First-principles data

With optB86b-vdW, we obtain for the (110) V2MoMn surface (Fm-3m) (4.2 Å film) (remark: doubtful: it includes the strain energy of another functional's geometry) a surface energy σ of 3.08 J/m². With RS-DDH, we obtain for a neutral astatine vacancy (V(At)) in francium astatide (FrAt) (Pm-3m) (32-atom cell) a maximum site-projected spin moment of 0.005 μB. Calculations on substitutional gallium on the germanium site (Ga(Ge)) in Mn2Ni3Ge (R-3m) (1 in 4) with r²SCAN yield a unit-cell edge length a of 4.824 Å, a c lattice constant of 11.25 Å, a mean distance between the dopant and its 6 nearest neighbours of 2.348 Å and a relative change in mean atomic volume of -0.006 %. Calculations on substitutional indium on the gold site (In(Au)) in A15 Zr3Au (1 in 8) with WC yield a density of electronic states g(E) within roughly 0.4 eV on either side of the Fermi level of 1.021 states/eV per atom. With r²SCAN, we obtain for the (101) surface of CaLa4Zn5 (P4/mmm) (10.8 Å film) a mean distance to the closest neighbouring atom of 3.082 Å, a z_max − z_min of the slab's atomic positions of 9.953 Å and a smallest interatomic separation of 2.772 Å. With HSE03, we obtain for the (010) ordered Rb0.2Na0.8I surface (C2/m) (9.3 Å film) an IP of 6.09 eV. Calculations on Mg11MnB4N12 (I4/mmm) (middle pair) with r2SCAN+rVV10 yield a net magnetic moment of the simulation cell (spin only) of 10 μB, a maximum site-projected spin moment of 3.967 μB and a pair binding energy (negative = bound) of 0.152 eV. With r²SCAN, we obtain for a neutral Si vacancy in MgScAu2Si2 (P-6m2) (24-atom cell, from the pure elements) a defect formation enthalpy ΔHf of 1.73 eV. With HSE06, we obtain for the (100) surface of Zr4RhGa (I422) (16.6 Å film) an electron work function of 3.31 eV. Calculations on the (10-10) surface of Y6MnSn2 (P-62m) (20.9 Å film) with HISS (remark: doubtful: it includes the strain energy of another functional's geometry) yield a surface energy σ of 1.09 J/m². With SevenNet-l3i5 (machine-learned potential), we obtain for cesium hexafluorostannate (Cs2SnF6) (P-3m1) an E_f of -2.81 eV atom⁻¹. With HSE06, we obtain for Ca4Se3 (R-3m) (remark: doubtful: it includes the strain energy of another functional's geometry) an E_f of -1.85 eV atom⁻¹. With HSE06, we obtain for a neutral lead vacancy (V(Pb)) (site 2 of 3) in Pb3CdSn3Te7 (P1) (28-atom cell, from the pure elements) (remark: doubtful: it includes the strain energy of another functional's geometry) a defect formation enthalpy ΔHf of 1.53 eV. Calculations on the (001) Nb2MoGe6 surface (C222) (20.1 Å film) with GGA-PBEsol yield a surface energy σ of 1.81 J/m². With GGA-PBEsol, we obtain for the (100) Cr5Al surface (Cmmm) (8.2 Å film) (remark: doubtful) an electron work function of 4.94 eV. With rev-vdW-DF2, we obtain for SiSbTe2S (P1) an absorption edge at α = 10 μm⁻¹ of 1.380 eV, a 589 nm reflectivity of 50.28 %, a refractive index n (λ = 589 nm) of 4.712, an extinction coefficient k at 589 nm of 2.299, a refractive index n (λ = 193 nm) of 1.336 and an extinction coefficient k at 193 nm of 2.071. Calculations on substitutional lithium on the chromium site (Li(Cr)) (12-fold site) in Cr23C6 (Fm-3m) (1 in 23) with LDA yield a density of electronic states g(E) within roughly 0.4 eV on either side of the Fermi level of 0.771 states/eV per atom. With r2SCAN+D3(BJ), we obtain for Hf2TeSe5 (Pm) a bulk modulus K of 33 GPa. Calculations on a neutral iron antisite on the hafnium site (Fe(Hf)) in HfFeCo4 (F-43m) (24-atom cell) with GGA-PBEsol yield a density of electronic states g(E) within roughly 0.4 eV on either side of the Fermi level of 1.219 states/eV per atom, a spin polarization near EF of -57.44 %, a net magnetic moment of the simulation cell (spin only) of 35.09 μB and a maximum site-projected spin moment of 2.801 μB. With SOGGA, we obtain for Mo3Ag (Cmmm) a density of electronic states g(E) within roughly 0.4 eV on either side of the Fermi level of 0.691 states/eV per atom. Calculations on substitutional silver on the magnesium site (Ag(Mg)) in MgSc2Au (P4/mmm) (1 in 8) with r²SCAN yield a unit-cell edge length a of 4.788 Å, a c lattice constant of 3.539 Å, a mean distance between the dopant and its 14 nearest neighbours of 3.180 Å and a relative change in mean atomic volume of -0.317 %. With HSE12, we obtain for the (100) Fe3Al2B2 surface (Cmmm) (4.3 Å film) (remark: doubtful: it includes the strain energy of another functional's geometry) a surface energy σ of 2.05 J/m². With optB86b-vdW, we obtain for a neutral niobium vacancy (V(Nb)) (next to 4 Ge, 2 Nb, 4 Si and 2 Ti) in ordered TiNbSi1.25Ge0.75 (Pm) (32-atom cell, from the pure elements) (remark: doubtful: it includes the strain energy of another functional's geometry) a defect formation enthalpy ΔHf of 1.56 eV. Calculations on the (001) NP-LaPdSn surface (4.0 Å film) with r2SCAN+SOC yield a density of electronic states g(E) within roughly 0.2 eV on either side of the Fermi level of 0.740 states/eV per atom. Calculations on a neutral tellurium vacancy (V(Te)) (site 8 of 8) in Ti2Pd3Te8Se2 (P3m1) (45-atom cell) with rVV10 yield a density of electronic states g(E) within roughly 0.4 eV on either side of the Fermi level of 0.658 states/eV per atom. Calculations on Hg substituting for Ag in Mg4PdAg2 (R-3m) (1 in 8) with r2SCAN+SOC yield an energy of substitution of -0.46 eV. With r2SCAN+D3(BJ)-ATM, we obtain for Ge substituting for Al in MgInAlSe4 (I-4) (1 in 8) a net magnetic moment of the simulation cell (spin only) of 1 μB and a maximum site-projected spin moment of 0.171 μB. With HSE06, we obtain for TiNb2Ru4Al (R-3m) a density of electronic states g(E) within roughly 0.4 eV on either side of the Fermi level of 0.281 states/eV per atom. With HSE12s+SOC, we obtain for the (110) surface of CaMgAuIn (C2/m) (8.2 Å film) a density of electronic states g(E) within roughly 0.2 eV on either side of the Fermi level of 0.563 states/eV per atom. With HSE06, we obtain for the (11-20) surface of AlBN2 (R3m) (5.7 Å film) a theoretical direct band gap of 4.132 eV. With r2SCANh, we obtain for KO2Cl (Cmcm) a theoretical maximum bandgap in the neighbourhood of the Fermi energy of 3.603 eV and a theoretical electronic gap between occupied and empty levels of 3.603 eV. With r²SCAN, we obtain for Cu3AgHf2P4 (Cm) an atomic volume of 16.0 Å³/atom.